Computed values

PBEsol gives Ti<sub>5</sub>Ru<sub>4</sub>Ga(110) surface [P4/mmm] (8.7 Å thick) a surface energy of 2.47 J/m2.

HSE06 predicts that CuAlSeS [Cc] has a hole mass (harmonic mean over directions) of 0.529 m_e.